Calculated properties

We ran r2SCAN+rVV10 on the reaction SiH2(NEt2)2 → SiH(NEt2)2* + H* (SiH2(NEt2)2 = bis(diethylamino)silane) on clean (110) surface of tungsten (simulation cell cross-section 1.13 nm²) and found that its Bader charge on the reacting Si atom in the transition state is 1.89 e and its Bader charge on the reacting H atom in the transition state is -0.39 e. We ran HSE06 ΔSCF on r2SCAN geometries on Y substituting for Hf in ordered Hf0.5Zr0.5O2 (#7) (polar orthorhombic phase, Hf and Zr in alternate (001) planes, charge -1, atom: O with 1 Zr at 2.06 Å, 1 Hf at 2.07 Å and 1 Y at 2.16 Å, 2.2 Å from the defect) (remark: such values missed their lab check) and found that its ΔEB(O 1s) relative to the same site in the perfect lattice is -0.42 eV and its O 1s binding energy minus its site-averaged value in the defect-free lattice is -0.66 eV. We ran r2SCAN on C on O's site next to W on In's site in bixbyite In2O3 (Ia-3) (charge +3, C1 symmetry, local vibrational mode: the highest of 2 found about its light atoms, mainly a stretch of W-C) (remark: its lab check passed, but had no case like this) and found that its change in harmonic wavenumber when the defect's carbon-12 atom is replaced by carbon-13 is -29.1 cm⁻¹ and its harmonic wavenumber shift Δν for ¹⁸O-for-¹⁶O substitution at one oxygen atom 1.52 Å from the defect's carbon is -3.4 cm⁻¹. When hydrolytic cleavage of the silicon–carbon bond in Si(OH)3-CH2SiH3 (a molecular model for SiC or SiCO) by H3O⁺ in aqueous acid (no further explicit waters, etchant at 1 mol/L, direct path with no adduct) is calculated with PBE0-D3(BJ)/SMD//B3LYP-D4 (remark: this method missed its lab check; with so few waters the separated reactants lie too high, so the etchant seems too reactive), the Gibbs free energy of association of the separated reactants into the reactant complex at 25 °C is -12.8 kJ/mol, the ΔG‡ of the first step (H transfer) measured from the separated reactants at 25 °C is 107.4 kJ/mol, the G_rel (intermediate, scissile bond intact, 25 °C, zero at separated reactants) is 74.8 kJ/mol, the Gibbs energy of the second transition state relative to the separated reactants (Si-O forms and Si-C breaks, 25 °C) is 89.7 kJ/mol and the product-complex free energy at 25 °C, referenced to the free reactants is -28.7 kJ/mol. We ran PBEsol on C15 LaPt2 (after r2SCAN structural relaxation) and found that its ρ₀λ product (constant mean free path approximation) is 25.9 ×10⁻¹⁶ Ω m². When Hf0.5Zr0.5O2 in the monoclinic P21/c phase with cation-site fractions of 6.25% Gd and 6.25% Ga and a compensating O-site vacancy fraction of 3.12% (σ = 0, single SQS configuration, Hf14Zr14Gd2Ga2O62) is calculated with LDA (remark: not checked against measurements), the average high-frequency dielectric constant ε∞ is 5.00. We ran r2SCAN ΔSCF on r2SCAN+rVV10 geometries on a C atom (bonded to 3 H and C; one of 4 alike) of intact adsorbed Hf(NEtMe)4 on dehydrated a-SiO2 surface carrying free OH groups (1.4 per nm²) alongside strained, exposed Si atoms (surface coverage 0.69 nm⁻²) (remark: its lab check passed, but had no case like this; one small patch, and a learned potential made the glass; the surface is metastable, as it has a lower form; at best metastable, as a reacted form is lower) and found that its C 1s core-electron binding energy (CEBE) from the adsorbate-free substrate's vacuum level on a scale anchored to one measured line is 290.18 eV. We ran rev-vdW-DF2 on the bond scission of adsorbed CH2CHCHCH2 that gives CH2CHCHCH* and H* on molybdenum (110) (remark: not checked against measurements) and found that its reaction energy for separately adsorbed reactants and products is -0.43 eV. We ran binary-encounter-Bethe (BEB) theory on Hartree-Fock orbitals with an ωB97M-V threshold on gaseous InBr3(PMe3) (name: tribromo(trimethylphosphine)indium) (remark: not checked against measurements) and found that its total ionization cross section at an incident electron energy of 10 eV is 0.0830 Å², its total ionization cross section at an incident electron energy of 12 eV is 1.36 Å², its total ionization cross section at an incident electron energy of 15 eV is 5.06 Å², its total ionization cross section at an incident electron energy of 20 eV is 11.3 Å², its total ionization cross section at an incident electron energy of 30 eV is 19.4 Å² and its total ionization cross section at an incident electron energy of 50 eV is 25.8 Å². We ran HSE06 on molecular H2 trapped interstitially in an amorphous In/Ga/Zn oxide, In:Ga:Zn = 4:2:3 (averaged over sites bordering voids) (remark: a learned potential made the glass; not checked against measurements) and found that its minimum energy barrier for a single hop from H2 to one H on a metal atom plus a hydroxyl, charge 0 is 0.46 eV and its minimum energy barrier for one H2 hop to another site at charge 0 is 1.47 eV. When an adlayer of chd on Ru(0001) (1.02 nm² cell, chd: 1,3-cyclohexadiene) is calculated with optB88-vdW//rev-vdW-DF2 (remark: not checked against measurements), the ΔE_ads per adsorbate (mean, 2.0 nm^-2, negative = exothermic) is -2.14 eV and the ΔE_ads per adsorbate (mean, 2.9 nm^-2, negative = exothermic) is -1.98 eV. When the aqueous equilibrium [Cu(H2O)4]⁺ + C5HF6O2⁻ ⇌ [Cu(C5HF6O2)(H2O)2] + 2 H2O (ligand, in any protonation state: hexafluoroacetylacetonate) is calculated with ωB97M-V/SMD//B3LYP-D4 with 12 explicit outer waters (remark: this method missed its lab check; the method's mean absolute error on like measurements is 1.8 log units), the log10 of the association constant at 25 °C is 3.0 and the standard reaction Gibbs energy at 25 °C is -17.3 kJ/mol. When an O atom (bonded to 1 In, 1 Ga and 3 Zn; to 1 Ga and 2 Zn without the defect; 2.56 Å from the defect) at interstitial H (charge -1; as H on metal; nearest metals Zn at 1.7 Å, Ga at 1.7 Å, Ga at 3.1 Å, Ga at 3.4 Å and Zn at 3.5 Å) in amorphous 2:2:1 indium-gallium-zinc oxide is calculated with r2SCAN (remark: not checked against measurements; a learned potential made the glass; usually not the lowest form at this charge; without the cell's charged background, about 0.2 eV higher per unit of positive charge; with the core hole its sign may differ), the initial-state O 1s binding energy relative to the average for oxygen in the defect-free film is 0.08 eV and the O 1s binding energy shift without final-state effects, relative to the same atom in the absence of the defect is 0.15 eV. We ran ωB97M-V/SMD//B3LYP-D4 with no outer waters on [Co(C2H3O2)2(H2O)4]⁰(aq) (octahedral, quartet, ligand bound by 2 carboxyl O; ligand, in any protonation state: acetate) and found that its lowest cobalt–carboxyl oxygen Wiberg bond order is 0.19, its maximum Co–O(carboxyl) Wiberg bond index (WBI) is 0.20, its lowest Co–OH2 Wiberg bond index is 0.14 and its WBI_max(Co–OH₂) is 0.16. We ran B3LYP-D4/C-PCM with no outer waters on aqueous [SnCl2(OH)3(H2O)]⁻ (octahedral, singlet) and found that its length of the O–H bond to the most positive H atom is 0.972 angstrom, its zero-point vibrational energy (ZPVE) is 171.2 kJ/mol and its Sn coordination number is 6. We ran r2SCAN on interstitial N at the coincidence interface of Si-terminated CoSi2(111) with N-terminated wurtzite AlN(000-1) (1 solute per 1.10 nm², 9:13 surface unit cell match, twist angle 13.9°, AlN strain 0.7% and 0.7%) (remark: this method missed its lab check; an idealized interface, with no sites tried inside the AlN; the conductor would break within itself first) and found that its Rice-Wang change in work of separation per solute atom, solute on the CoSi2 fracture surface (negative if embrittling) is 1.01 eV and its ΔW_sep (solute on the CoSi2 fracture surface) is 0.15 J m-2. When the gas-phase reaction GeMe3(OPh) → GeMe3 + OPh is calculated with PBE0-D3(BJ), the reactant Ge-O distance to the leaving group is 1.813 angstrom, the total Wiberg-Mayer bond index to the leaving ligand is 0.70, the relaxed bond stiffness (inverse compliance) of the bond being cleaved is 308 N/m, the net Bader charge on the leaving group in the reactant is -0.70 e and the electronic dissociation energy to frozen fragments is 356 kJ/mol. We ran HSE06 on Zr substituting for Al in wurtzite AlN (total magnetic moment 1 μB for q = 0 and 2 μB for q = -1) (remark: such values missed their lab check) and found that its emission linewidth at 0 K for hole capture by the -1 charge state is 0.49 eV. When Rh3 W1 (#194) (J ⟂ [0001] within the (11-20) surface plane, single crystal, Fuchs-Sondheimer-type diffuse surfaces with p = 0) is calculated with r2SCAN + a Boltzmann size-effect model (remark: not checked against measurements; its bulk resistivity comes from a calculation that missed its lab check), the thin-film resistivity at 295 K and 5 nm thickness is 35.6 μΩ-cm, the thin-film resistivity at 295 K and 10 nm thickness is 29.6 μΩ-cm and the thin-film resistivity at 295 K and 20 nm thickness is 26.2 μΩ-cm. We ran r2SCAN+rVV10 on o-HfO2:Ce (Pca2₁, 12.5% of cations) with the dopants filling successive neighbouring cation planes stacked along [010] (variable-cell relaxation to zero stress, Hf28Ce4O64 supercell) (remark: not checked against measurements) and found that its average high-frequency dielectric constant ε∞ is 5.02. When the reaction Si3H8(g) → SiH(SiH3)2* + H* (dissociative adsorption) at the two atoms of one dimer (bare Si and bare Si) on otherwise H-covered Si(001)-2×1 (2.36 nm² cell) is calculated with rev-vdW-DF2//r2SCAN+rVV10 (remark: r2SCAN+rVV10 missed its lab check on barriers), the transition-state energy relative to the adsorbed state is 0.27 eV, the ΔE‡ measured from the infinitely separated reactants is -0.31 eV, the backward reaction barrier is 2.18 eV and the maximum uphill energy along the reaction pathway, from any state to any later one is 0.27 eV. We ran r2SCAN-D4/SMD//B3LYP-D4 on the aqueous cleavage of the Ge-O bond of Ge(OH)2F-OGe(OH)3 (a cluster model of GeO2) by acid hydrolysis with H3O⁺ (3 further explicit waters, etchant at 1 mol/L, associative path) (remark: this method missed its lab check; probably too high, as the hydronium must stay beside the bond) and found that its activation free energy at 25 °C (largest rise from the reactants or any earlier minimum) is 42.4 kJ/mol and its log10 of the pseudo-first-order Eyring rate constant per bond in s⁻¹ at 25 °C and 1 mol/L etchant is 5.4. When an O atom (bonded to 3 In and 1 Ga; 3.52 Å from the defect) at interstitial H (charge -1; as H on metal; nearest metals Ga at 1.6 Å, Zn at 2.0 Å, Ga at 2.6 Å, Zn at 3.1 Å and In at 3.2 Å) in low-density amorphous InGaZnO4 (5.53 g/cm³) is calculated with r2SCAN (remark: such values missed their lab check; a learned potential made the glass; usually not the lowest form at this charge), the C_Q(¹⁷O) is 2.79 MHz and the quadrupolar asymmetry parameter ηQ is 0.67. We ran harmonic transition-state theory on rev-vdW-DF2 on the surface reaction H2* + Cl* → HCl* + H* on the Si-terminated CoSi2(111) surface (remark: this method missed its lab check on barriers) and found that its log10(kf/s⁻¹) at 200 °C, per site at unit coverages is -1.5, its log10(kf/s⁻¹) at 300 °C, per site at unit coverages is 0.4, its log10(kf/s⁻¹) at 400 °C, per site at unit coverages is 1.7 and its log10 of the reverse rate coefficient in s⁻¹ per surface site at 300 °C, for unit coverages of the reacting species is 6.2.